At the PBEsol level, a bismuth dopant on a manganese site (Bi_Mn) in orthorhombic HfMgMnSe4 [Imma] (on 1 of 4 sublattice sites) (remark: doubtful: the moment doesn't fit the electron count, so bands are partly filled on this k-mesh) shows a calculated E_gap (HOMO-LUMO) of 0.000 eV.
According to r²SCAN, In4Al7GeAs10Sb2 [Cm] (far pair) has a calculated E_gap (HOMO-LUMO) of 0.000 eV.
According to HSE06, a neutral Y vacancy in YInAl2N4 [I-4] (40-atom cell) has a calculated E_gap (HOMO-LUMO) of 0.822 eV, a net spin magnetisation per cell of 3 Bohr magnetons and a maximum local spin moment of 0.471 Bohr magnetons.
According to r²SCAN0, a ruthenium dopant on a magnesium site (Ru_Mg) (site 1 of 2) in β-MgMoO4 [C2/m] (on 1 of 4 sublattice sites) has a calculated E_gap (HOMO-LUMO) of 3.544 eV.
According to HSE06+D3(BJ), a phosphorus dopant on an oxygen site (P_O) (1-fold site) in monoclinic AgCrFO3 [C2/m] (on 1 of 12 sublattice sites) has a calculated E_gap (HOMO-LUMO) of 1.358 eV, a net spin magnetisation per cell of 1 Bohr magnetons and a maximum local spin moment of 0.664 Bohr magnetons.
According to LDA, a bismuth dopant on a selenium site (Bi_Se) in cubic Ag3AuSe2 [I4_132] (dopant: Bi, 12.5%) has a calculated E_gap (HOMO-LUMO) of 0.000 eV.
At the DD-RSH-CAM level, a germanium dopant on an indium site (Ge_In) in tetragonal InO4P [I4_1/amd] (on 1 of 6 sublattice sites) shows a calculated E_gap (HOMO-LUMO) of 2.797 eV, a net spin magnetisation per cell of 1 Bohr magnetons and a maximum local spin moment of 0.295 Bohr magnetons.
At the PBEsol level, a neutral vacant sulfur site (Va_S) (site 1 of 3) in orthorhombic Pb4S3Se3Sn2 [Pmm2] (supercell size: 24 atoms) shows a calculated E_gap (HOMO-LUMO) of 0.000 eV.
According to r²SCAN+rVV10, hexagonal Al9Mn3Si [P6_3/mmc] (remark: doubtful: the moment doesn't fit the electron count, so bands are partly filled on this k-mesh) has a calculated E_gap (HOMO-LUMO) of 0.000 eV.
According to HSE06, a neutral As interstitial in In2NAs [P1] (24-atom cell) has a calculated E_gap (HOMO-LUMO) of 0.000 eV.
According to HSE06, a vanadium dopant on a titanium site in rhombohedral Ag3F7Ti [R3m] (on 1 of 4 sublattice sites) has a calculated E_gap (HOMO-LUMO) of 1.748 eV, a net spin magnetisation per cell of 1 Bohr magnetons and a maximum local spin moment of 1.027 Bohr magnetons.
At the HSE06 level, a neutral zinc-on-sulfur antisite defect (Zn_S) (next to 1 Cd, 2 Hg and 1 Zn) in orthorhombic CdHgS3Zn [Pmm2] (supercell size: 24 atoms) (remark: doubtful: the k-points may have missed a band edge, or a crossing of bands) shows a calculated E_gap (HOMO-LUMO) of 0.577 eV.